Computed values

Compound & Symmetry & System & lab value & Functional & Remark & Surface formation energy [J/m^2] \\
\hline
TaOI2Br & C2/m & (20-3) surface & - & r²SCAN+rVV10 & - & 0.15 \\
zincblende gallium monoarsenide & F$\bar{4}$3m, No. 216 & (100) slab & GaAs (F-43m): surface energy 0.73 J/m² (single crystal, (110) face, indentation bend fracture) & DFT-r2SCAN & - & 0.97 \\
tetragonal PtCa$_5$Si$_2$ & I4/mcm, No. 140 & (111) slab & - & DFT-PBEsol & perhaps lowered by a distortion & 0.74 \\
orthorhombic NbCaO$_3$ & - & (100) slab & - & DFT-r2SCAN & - & 1.38 \\
orthorhombic CoO$_2$H (cobalt(III) oxyhydroxide) & Pbcn, No. 60 & (021) slab, nonmagnetic calculation & - & r²SCAN+rVV10 & - & 2.00 \\
LiBO2 & Pna21 & (010) surface & - & DFT-r2SCAN & - & 0.79 \\
orthorhombic CdMgNd$_2$Fr$_2$Po$_6$ & Amm2, No. 38 & (001) slab & - & DFT-r2SCAN & may be polar & 0.31 \\
monoclinic TaTi$_2$GaO$_8$ & P2/c, No. 13 & (210) slab & - & DFT-r2SCAN & - & 1.31 \\
tetragonal AuCoMn$_4$ & P4$_2$/mmc, No. 131 & (110) slab & - & DFT-r2SCAN & - & 1.60 \\
ZrTaN3 & Pnma & (120) surface & - & DFT-r2SCAN & - & 1.79 \\
Ba2SiTe4 & P21/m & (010) surface & - & DFT-r2SCAN & - & 0.25 \\
trigonal CuIr$_2$Ta$_9$ & P$\bar{3}$c1, No. 165 & (10$\bar{1}$1) slab & - & DFT-r2SCAN & - & 2.93 \\
trigonal Al$_2$Cr$_3$Ti & P$\bar{3}$m1, No. 164 & (10$\bar{1}$1) slab & - & DFT-r2SCAN & - & 1.95 \\
trigonal Mn$_2$MgSr$_2$P$_2$O$_2$ & P$\bar{3}$m1, No. 164 & (01$\bar{1}$4) slab & - & DFT-r2SCAN & - & 0.78 \\
tetragonal Al$_2$MgSe$_4$ & P$\bar{4}$2m, No. 111 & (112) slab & - & r²SCAN+rVV10 & perhaps lowered by a distortion & 0.59 \\
cubic Sn$_{13}$Fe$_4$Ca$_3$ & Pm$\bar{3}$n, No. 223 & (110) slab & - & DFT-r2SCAN & perhaps lowered by a distortion & 0.61 \\
La2MgGeO6 & Cc & (010) surface & - & DFT-r2SCAN & - & 1.22 \\
tetragonal Co$_4$Mn$_2$SiP & P4/mmm, No. 123 & (100) slab & - & DFT-r2SCAN & - & 2.10 \\
tetragonal Al$_2$IrRh & P4/mmm, No. 123 & (103) slab & - & DFT-r2SCAN & - & 2.25 \\
cubic GaVTi$_2$ & F$\bar{4}$3m, No. 216 & (310) slab & - & DFT-r2SCAN & - & 1.87 \\
orthorhombic NiCrGdSmSi$_4$ & Pmmn, No. 59 & (100) slab & - & DFT-r2SCAN & - & 1.65 \\
ScMnCoSi2 & P4/nmm & (001) surface & - & DFT-r2SCAN & - & 1.89 \\
Sr4Ca4Ti3Ge5O24 & P1 & (10-1) surface & - & DFT-r2SCAN & - & 1.29 \\
orthorhombic TiMnO$_4$ & Pmn2$_1$, No. 31 & (001) slab & - & r²SCAN+U & - & 1.27 \\
CdSnSb2 & I-42d & (112) surface & - & r²SCAN+rVV10 & - & 0.61 \\
orthorhombic Mn$_2$PbF$_6$ & Pmn2$_1$, No. 31 & (010) slab & - & r²SCAN+U & - & 0.45 \\
monoclinic Ti$_2$GaSbO$_8$ & P2$_1$/c, No. 14 & (101) slab & - & DFT-r2SCAN & - & 1.21 \\
hexagonal V$_3$Mg$_2$O$_8$ & P6$_3$mc, No. 186 & (10$\bar{1}$3) slab & - & DFT-r2SCAN & may be polar & 1.07 \\
tetragonal MnHfSiH & P4/nmm, No. 129 & (101) slab & - & DFT-r2SCAN & - & 1.73 \\
hexagonal In$_3$Pt$_2$Sc$_3$ & P$\bar{6}$2m, No. 189 & (10$\bar{1}$1) slab & - & DFT-r2SCAN & - & 1.35 \\
tetragonal CoW$_6$Ti$_3$ & P4/mmm, No. 123 & (105) slab & - & DFT-r2SCAN & - & 2.95 \\
Li2Mn2GaTe5 & P1 & (032) surface & - & DFT-r2SCAN & - & 0.35 \\